We ran TASK on Sr3Pd3Si in P-1 and found that its DOS near E<sub>F</sub> (about ±0.4 eV) is 0.373 states/eV per atom. When In<sub>2</sub>Zr<sub>6</sub>N in Fm-3m is calculated with LDA, the DOS near E<sub>F</sub> (about ±0.4 eV) is 0.981 states/eV per atom.